Computed values

When a neutral S vacancy (site 5 of 7) in TaW3S7Te in P1 (24-atom cell, from the pure elements) is calculated with vdW-DF3-opt2 (remark: doubtful: it includes the strain energy of another functional's geometry), the formation energy is 3.51 eV.
When VNaO2F2 in No. 4 is calculated with r²SCAN, the lattice parameter along the a axis is 6.378 Å, the b-axis length is 3.533 Å and the c-axis length is 7.149 Å.
We ran HSE06+D3(BJ) on a 2D slab of PtTaS2Se2 in No. 8 (2-layer stack) and found that its electronic density of states near the Fermi level (within about 0.2 eV) is 0.496 states/eV per atom.
We ran r²SCAN on the (110) surface of CrGeO4 in I41md (6.6 Å film) and found that its γ_surf is 1.32 J m-2.
When a thin (001)-oriented layer of CuAg2Co2 (thickness ≈ 11 Å, indices referred to the ordered cell, Ru substituted for the outermost Ag) is calculated with HSE06, the computed E_gap is 0.00 eV.
We ran r²SCAN on a thin (101)-oriented layer of Pb2AlHf5 (thickness ≈ 7 Å) and found that its electronic density of states near the Fermi level (within about 0.2 eV) is 0.776 states/eV per atom.
We ran PBEsol on the Vac(Al)^× defect in Al2NbTi in No. 123 (32-atom simulation cell) and found that its electronic density of states near the Fermi level (within about 0.4 eV) is 0.655 states/eV per atom.
We ran r²SCAN on a (010)-oriented CuGeO3 surface in No. 14 (13.5 Å thin film) (remark: doubtful: two programs disagree under PBEsol) and found that its largest single-site spin moment (m_max) is 0.689 μ_B.
When a neutral Se vacancy (site 2 of 3) in Pb7S4Se3 in Cm (42-atom cell) is calculated with r²SCAN, the mean outward displacement of first-shell atoms from the defect site is -0.114 Å and the maximum change in position of a host atom is 0.120 Å.
We ran r²SCAN on a neutral Se-on-Sc antisite (site 2 of 3) in Sc5AsSe4 in Immm (30-atom cell) and found that its electronic density of states near the Fermi level (within about 0.4 eV) is 0.407 states/eV per atom.
We ran PET-MAD-S 1.6 (machine-learned potential) on a (100)-oriented Al2AuBaGe surface in No. 107 (6.6 Å thin film) and found that its γ_surf is 1.00 J m-2.
We ran PBEsol on a (110)-oriented IrCr5 surface in No. 123 (4.0 Å thin film) (remark: doubtful) and found that its electronic density of states near the Fermi level (within about 0.2 eV) is 1.148 states/eV per atom, its spin polarization P close to the Fermi level is 25.20 % and its largest single-site spin moment (m_max) is 1.507 μ_B.
We ran r²SCAN on NbW3Co2Ni2Ge4 in Pm and found that its electronic density of states near the Fermi level (within about 0.4 eV) is 0.599 states/eV per atom and its E_mix (ref. NbW3Ni4Ge4 and NbW3Co4Ge4, both Pm) is 11.21 meV atom⁻¹.
When a (11-20)-oriented AlZnBa2 surface in No. 160 (8.9 Å thin film) is calculated with r2SCAN+SOC, the electronic density of states near the Fermi level (within about 0.2 eV) is 1.086 states/eV per atom.
When the Ir(Rh) defect in RhCaN in No. 131 (sublattice concentration 1/8) is calculated with r2SCAN+SOC, the substitutional energy is -0.19 eV.
We ran r²SCAN on a thin (100)-oriented layer of Ni6Sc2Si (thickness ≈ 8 Å, indices referred to the ordered cell, Pt substituted for the outermost Ni) and found that its work function φ is 4.53 eV.
We ran vdW-DF-cx on the K(La) defect (15-fold site) in Sn2PtLa in No. 11 (sublattice concentration 1/8) (remark: doubtful: it includes the strain energy of another functional's geometry) and found that its substitutional energy is 2.00 eV.
When GaPtLa2 in No. 11 is calculated with r²SCAN, the electronic density of states near the Fermi level (within about 0.4 eV) is 0.848 states/eV per atom.
We ran PBEsol on the Vac(Ge)^× defect (6-fold site) in NiPt2Ge4 in No. 166 (28-atom simulation cell) and found that its electronic density of states near the Fermi level (within about 0.4 eV) is 0.389 states/eV per atom.
When P substituting for N in Ta4Al2CN in P-3m1 (1 in 4) is calculated with r²SCAN, the lattice parameter along the a axis is 3.056 Å, the c-axis length is 14.25 Å, the average distance from the dopant site to its 6 nearest neighbors is 2.348 Å and the per-atom volume change ΔV/V_0 is 2.949 %.
We ran r2SCAN+SOC on the (001) surface of TaPt in Pmma (14.9 Å film) and found that its γ_surf is 2.47 J m-2.
When Al2Ga2InP3Sb2 in No. 5 is calculated with SevenNet-0+D3(BJ) (machine-learned potential), the mean atomic volume is 24.2 A^3/atom.
We ran HSE12 on Fe6BSi2 in P31m and found that its electronic density of states near the Fermi level (within about 0.4 eV) is 0.233 states/eV per atom, its spin polarization P close to the Fermi level is -20.08 % and its largest single-site spin moment (m_max) is 2.782 μ_B.
We ran optB88-vdW on the (11-20) surface of SrBi2O6 in P-31m (8.4 Å film) and found that its VBM depth below vacuum is 7.20 eV.